PET-OMAD-S (machine-learned potential) predicts that zinc-blende CdSe (space group F-43m) (biaxially strained by +2.4% in the (110) plane, cell otherwise fixed) has a strain energy of 11.16 meV atom⁻¹ and a mean in-plane stress σ_∥ (positive = tensile) of 2.513 GPa.

PET-OMat-S (machine-learned potential) predicts that Zr2IrNi3Si4 (space group P-4m2) (+0.5% biaxial strain in the (001) plane) has a strain energy of 0.408 meV atom⁻¹ and a mean in-plane stress σ_∥ (positive = tensile) of 0.923 GPa.

PET-MAD-S 1.6 (machine-learned potential) gives Mo15Sn2Se19 (space group R-3c) ((0001) biaxial strain, ε = -3%) a strain energy of 6.331 meV atom⁻¹ and a mean in-plane stress σ_∥ (positive = tensile) of -1.577 GPa.

PET-OMat-S (machine-learned potential) predicts that Ni2SnSb (space group P-6m2) (biaxially strained by +2.25% in the (11-20) plane, cell otherwise fixed) has a strain energy of 12.36 meV atom⁻¹ and a mean in-plane stress σ_∥ (positive = tensile) of 4.762 GPa.

SevenNet-0 (machine-learned potential) gives rhombohedral LaFeO3 (space group R-3c) (+2% uniaxial strain along [11-20], other dimensions held) (remark: doubtful: the cells may differ in a second way, such as a distortion that only some of them made, so their differences needn't come from the stated change) a strain energy of 3.858 meV atom⁻¹.

rev-vdW-DF2 gives Sb2Sc2Se3Te3 (space group R3m) ((0001) biaxial strain, ε = -1.5%) a strain energy of 3.777 meV atom⁻¹ and a mean in-plane stress σ_∥ (positive = tensile) of -1.419 GPa.

MACE-MPA-0+D3(BJ) (machine-learned potential) predicts that SrCu2O2 (space group I41/amd) (+0.75% [110] uniaxial strain) has a strain energy of 0.142 meV atom⁻¹ and an applied uniaxial stress (σ > 0 for tension) of 0.416 GPa.

vdW-DF2 predicts that SiC2N4 (space group Pn-3m) ((001) biaxial strain, ε = +3%) has a strain energy of -2.235 meV atom⁻¹ and a mean in-plane stress σ_∥ (positive = tensile) of -0.692 GPa.

PBEsol gives Si (space group Ia-3) (+2.4% [001] uniaxial strain) a strain energy of 5.185 meV atom⁻¹ and an applied uniaxial stress (σ > 0 for tension) of 3.810 GPa.

GFN1-xTB (tight binding) predicts that Co3Si (space group P63/mmc) (+3% [1-100] uniaxial strain) has a strain energy of 6.177 meV atom⁻¹ and an applied uniaxial stress (σ > 0 for tension) of 5.605 GPa.

SevenNet-l3i5 (machine-learned potential) gives Fe5Co2Pt2Ni (space group P4mm) ((100) biaxial strain, ε = +2.4%) a strain energy of 7.819 meV atom⁻¹ and a mean in-plane stress σ_∥ (positive = tensile) of 4.505 GPa.

MACE-MPA-0+D3(BJ) (machine-learned potential) predicts that SnO (space group Pmn21) ([001]–[010] shear strain: +5.4%) has a strain energy of 1.726 meV atom⁻¹ and a shear stress τ of 0.521 GPa.

MS0 predicts that Mg2BeZn2Te5 (space group I-4m2) (-1.6% [110] uniaxial strain) has a strain energy of 0.671 meV atom⁻¹ and an applied uniaxial stress (σ > 0 for tension) of -0.583 GPa.

PBEsol predicts that Pb4SnS2Se3 (space group R-3m) ((0001) biaxial strain, ε = +2%) has a strain energy of 4.970 meV atom⁻¹ and a mean in-plane stress σ_∥ (positive = tensile) of 1.481 GPa.

MEAM (force field) predicts that Mn5Fe (space group Cm) (-0.8% biaxial strain in the (100) plane) has a strain energy of 0.756 meV atom⁻¹ and a mean in-plane stress σ_∥ (positive = tensile) of -1.279 GPa.

r2SCAN predicts that BaAg2GeSSe3 (space group Cm) (-1.5% [100] uniaxial strain) has a strain energy of 0.587 meV atom⁻¹ and an applied uniaxial stress (σ > 0 for tension) of -0.445 GPa.